First-principles data

delta-Ni2Al3 by rev-vdW-DF2 (remark: not checked against measurements) => ΔGf(200 °C), harmonic approximation -0.604 eV per atom, ΔGf(300 °C), harmonic approximation -0.600 eV per atom, ΔGf(400 °C), harmonic approximation -0.596 eV per atom